Formula & Symmetry & System & Theory & Remark & Result \\
\hline
Ir2Pt & P-3m1 & Pd substituting for Pt, 1 in 9 & r2SCAN & - & density of states N(E) averaged over approximately E$_{F}$ ± 0.4 eV 1.118 states/eV per atom \\
La$_{6}$RuIr$_{2}$Rh & R3 & point defect Zr$_{\mathrm{La}}$ (site 2 of 2), 1 of 18 replaced & HISS & - & density of states N(E) averaged over approximately E$_{F}$ ± 0.4 eV 0.461 states/eV per atom \\
ScCu9Al2 & C2/m & neutral Cu vacancy (7-fold site), 36-atom cell & HSE06 & doubtful: a label or description may not fit the structure that was computed & density of states N(E) averaged over approximately E$_{F}$ ± 0.4 eV 0.346 states/eV per atom \\
Mg$_{2}$Fe$_{3}$P & R$\bar{3}$m & point defect V$_{\mathrm{P}}^{0}$, supercell of 24 atoms & HSEsol & not the ground state; doubtful: the run may have ended in a false, metastable or unconverged electronic or spin state & density of states N(E) averaged over approximately E$_{F}$ ± 0.4 eV 0.416 states/eV per atom; DOS spin polarization near E$_{F}$ -33.36 % \\
MgIn$_{2}$Ga$_{9}$ & P4/mmm & - & HSE12s & - & density of states N(E) averaged over approximately E$_{F}$ ± 0.4 eV 0.366 states/eV per atom \\
Hf3FeN & Cmcm & Ga substituting for Fe, 1 in 6 & r2SCAN & - & density of states N(E) averaged over approximately E$_{F}$ ± 0.4 eV 0.548 states/eV per atom \\
Mg$_{2}$Zr$_{2}$Ti & I4/mmm & point defect Zr$_{\mathrm{i}}^{0}$, supercell of 65 atoms & r2SCAN & - & density of states N(E) averaged over approximately E$_{F}$ ± 0.4 eV 0.715 states/eV per atom \\
IrRh2CoO8 & Cmmm & neutral O vacancy (next to 1 Co and 2 Rh), 24-atom cell & r2SCAN & - & density of states N(E) averaged over approximately E$_{F}$ ± 0.4 eV 0.554 states/eV per atom \\
IrCoGe4 & P4/mmm & Pt substituting for Ir, 1 in 4 & r2SCAN & - & density of states N(E) averaged over approximately E$_{F}$ ± 0.4 eV 0.350 states/eV per atom \\
Ir$_{3}$Si & I4/mcm & - & HSE03 & - & density of states N(E) averaged over approximately E$_{F}$ ± 0.4 eV 0.421 states/eV per atom \\
Ta$_{3}$WO$_{6}$ & R3 & - & r2SCAN+rVV10+SOC & - & density of states N(E) averaged over approximately E$_{F}$ ± 0.4 eV 0.506 states/eV per atom \\
ScAl$_{2}$ & Cmmm & point defect Al$_{\mathrm{i}}^{0}$, supercell of 72 atoms & LDA & - & density of states N(E) averaged over approximately E$_{F}$ ± 0.4 eV 0.420 states/eV per atom \\
Ti2SiAsTe2 & - & neutral As-on-Ti antisite in a sheet, 24-atom cell & HSE06 & - & density of states N(E) averaged over approximately E$_{F}$ ± 0.4 eV 0.267 states/eV per atom \\
Nb$_{3}$MnS$_{6}$ & P6$_{3}$22 & - & r2SCAN+rVV10 & - & density of states N(E) averaged over approximately E$_{F}$ ± 0.4 eV 0.344 states/eV per atom; DOS spin polarization near E$_{F}$ 47.53 %; maximum spin magnetic moment on a single atom 4.240 μ_B \\
Mg$_{3}$Ag$_{7}$Ga$_{2}$ & I4/mmm & - & r2SCAN & - & density of states N(E) averaged over approximately E$_{F}$ ± 0.4 eV 0.254 states/eV per atom \\
Mg$_{8}$Au$_{3}$Sn$_{2}$ & Cmmm & - & r2SCAN-L & - & density of states N(E) averaged over approximately E$_{F}$ ± 0.4 eV 0.303 states/eV per atom \\